HfF4(100), reaction Hf(tfac)2* + 2 F* → Hf vacancy + HfF2(tfac)2(g) (tfac = trifluoroacetylacetonate) at a top Hf atom (originally bonded to 6 F), 1.52 nm² cell by HSE06-D3(BJ)//r2SCAN+rVV10 (remark: not checked against measurements; a state may be metastable) -> desorption energy of the etch product 3.73 eV
(-111) face of β-ZrF4, reaction ZrI4* → Zr vacancy + ZrI4(g) at a top Zr atom (originally bonded to 6 F), 1.80 nm² supercell by HSE06-D3(BJ)//r2SCAN+rVV10 (remark: not checked against measurements) -> desorption energy of the etch product 1.09 eV
GaF3(01-12) at its fivefold site, reaction Ga(acnac)* + 2 F* → Ga vacancy + GaF2(acnac)(g) (acnac = 4-iminopent-2-en-2-olate) at a top Ga atom (originally bonded to 5 F), 2.01 nm² cell by rev-vdW-DF2//r2SCAN+rVV10 (remark: not checked against measurements) -> desorption energy of the etch product 3.91 eV
bare TiO2 anatase (101), reaction Ti(tfac)4* + 4 H* (on O) → Ti vacancy holding 4 H + Ti(tfac)4(g) (tfac = trifluoroacetylacetonate) at a top Ti atom (originally bonded to 5 O), 1.55 nm² supercell by ωB97M-V//r2SCAN+rVV10 (remark: not checked against measurements; a state may be metastable; crowded by its periodic images) -> desorption energy of the etch product 3.64 eV